Calculated properties

Q: What does ωB97X-D3(BJ) give for the bimolecular oxidative-addition reaction between RuCl2(CO)2(g) and H2O(g) producing RuH(OH)Cl2(CO)2(g)?
A: The r(O···H) in the product (cleaved bond) is 2.39 Å, the O–H Mayer bond order in the product (broken bond) is 0.05, the new Ru–O bond length in the product is 1.86 Å, the Mayer bond order of the new Ru-O bond in the product is 1.07, the new Ru–H bond length in the product is 1.56 Å and the Mayer bond order of the new Ru-H bond in the product is 0.84.